At the PBE level, Mn6BP (C2) shows a magnetic moment of 0.00 μB per atom.

At the r2SCAN level, Sn2Si4CGe5 (Cm) (under 4 GPa) shows a calculated band gap of 0.00 eV.

At the PBE+D3(BJ) level, vanadium diselenide (R3m) (at the lattice parameters of NbSe2) shows a mean distance to the nearest neighbour of 2.520 Å and a mean distance from the V site to its 6 nearest neighbours of 2.521 Å.

At the PBEsol level, ZrIrCo5Ge6 (Cmm2) shows a density of 9.787 g/cm³, a mean distance to the nearest neighbour of 2.425 Å, a lattice constant a of 5.016 Å, a lattice constant b of 8.886 Å, a lattice constant c of 7.719 Å and a mean distance from the Ir site to its 10 nearest neighbours of 2.545 Å.

At the rev-vdW-DF2 level, Sc2Ge2Te5 (P-3m1) (under biaxial strain of -0.75% in the (0001) plane) shows a lattice constant a of 4.138 Å, a lattice constant c of 17.15 Å, a density of 5.701 g/cm³, a mean distance to the nearest neighbour of 2.910 Å, a shortest distance from Te to its first shell of neighbours of 2.837 Å and a longest distance from Te to its first shell of neighbours of 3.056 Å.

According to revPBE, a sheet of VSn2S6 has a density of states within about 0.2 eV of the Fermi level of 0.358 states/eV per atom, a spin polarisation near the Fermi level of 97.84 % and a largest spin moment on one atom of 1.008 μB.

According to PBEsol, ordered Hf0.5Zr0.5O2 (Cmmm) ([100] axis strained uniaxially by +1%) has a longest distance from Hf to its first shell of neighbours of 2.092 Å and a mean transverse strain of -0.136 %.

According to PBE+D3(BJ), ordered GaSe0.5S0.5 (R3m) has a formation energy of -0.63 eV per atom.